DFT results

r2SCAN on r2SCAN+rVV10 geometries predicts that a surface Cu atom (bonded to 9 Cu, and to N of the adsorbate; 0.3 Å above the adsorbate-free surface's top heavy atom; one of 3 alike) beside intact adsorbed HfCp(NMe2)3 on bare Cu(111) (coverage 0.67 per nm²) has a ground-state Bader charge of Cu of 0.07 e and a final-state Bader charge of Cu, including the core-hole charge of 0.57 e.